{"formula": "OAc⁻ formation from Ru(OAc)3 by gas-phase DEA with loss of neutral Ru(OAc)2", "xc": "B2GP-PLYP-D3(BJ)//ωB97X-D3(BJ)", "remark": "not checked against measurements", "0 K thermochemical threshold energy [eV]": 0.12}
{"formula": "gas-phase ion-pair formation e⁻ + dmbd → CH3C(CH2)CCH2⁺ + CH3⁻ + e⁻", "case": "parent molecule: 2,3-dimethyl-1,3-butadiene", "xc": "B2GP-PLYP-D3(BJ)//ωB97X-D3(BJ)", "remark": "not checked against measurements", "0 K thermochemical threshold energy [eV]": 11.04}
{"formula": "gas-phase dissociative electron attachment e⁻ + Hthd → thd + H⁻", "case": "parent molecule: 2,2,6,6-tetramethyl-3,5-heptanedione (enol), thd: the neutral radical of the 2,2,6,6-tetramethyl-3,5-heptanedionato ligand", "xc": "B2GP-PLYP-D3(BJ)//ωB97X-D3(BJ)", "remark": "not checked against measurements", "0 K thermochemical threshold energy [eV]": 3.65}
{"formula": "dissociative electron capture by gaseous AlF2Cl to give AlFCl⁻ and atomic fluorine", "xc": "r2SCAN-D4//ωB97X-D3(BJ)", "remark": "not checked against measurements", "0 K thermochemical threshold energy [eV]": 4.52}
{"formula": "OH⁻ formation from SbO(OH)2 by gas-phase DEA with loss of neutral SbO(OH)", "xc": "PBE0-D3(BJ)//ωB97X-D3(BJ)", "remark": "not checked against measurements", "0 K thermochemical threshold energy [eV]": 0.34}
{"formula": "dissociative electron capture by gaseous SnF2Cl to give SnF2⁻ and atomic chlorine", "xc": "ωB97M-V//ωB97X-D3(BJ)", "remark": "not checked against measurements", "0 K thermochemical threshold energy [eV]": 0.50}
{"formula": "gas-phase dissociative electron attachment e⁻ + RhCp(py) → Rh(py)⁻ (rearranged) + Cp", "case": "py: pyridine", "xc": "B2GP-PLYP-D3(BJ)//ωB97X-D3(BJ)", "remark": "not checked against measurements", "0 K thermochemical threshold energy [eV]": 3.09}
{"formula": "gas-phase dissociative ionization e⁻ + SiEt(OMe)3 → SiEt(OMe)2⁺ + OCH3 + 2 e⁻", "xc": "r2SCAN-D4//ωB97X-D3(BJ)", "remark": "not checked against measurements", "0 K thermochemical threshold energy [eV]": 10.86}
{"formula": "gas-phase dissociative electron attachment e⁻ + SiMeCl2 → SiMeCl + Cl⁻", "xc": "B2GP-PLYP-D3(BJ)//ωB97X-D3(BJ)", "remark": "not checked against measurements", "0 K thermochemical threshold energy [eV]": -0.14}
{"formula": "gas-phase dissociative ionization e⁻ + SiH3Me → SiH3 + CH3⁺ + 2 e⁻", "xc": "B2GP-PLYP-D3(BJ)//ωB97X-D3(BJ)", "remark": "not checked against measurements", "0 K thermochemical threshold energy [eV]": 13.45}
{"formula": "the gas-phase dissociative ionization e⁻ + Mo(NtBu)2Me2 → Mo(NtBu)Me2⁺ + NtBu + 2 e⁻", "xc": "B2GP-PLYP-D3(BJ)//ωB97X-D3(BJ)", "remark": "not checked against measurements", "0 K thermochemical threshold energy [eV]": 11.84}
{"formula": "gas-phase dissociative electron attachment e⁻ + InCl3(NMe3) → InCl3⁻ + NMe3", "xc": "ωB97M-V//ωB97X-D3(BJ)", "remark": "not checked against measurements", "0 K thermochemical threshold energy [eV]": -0.84}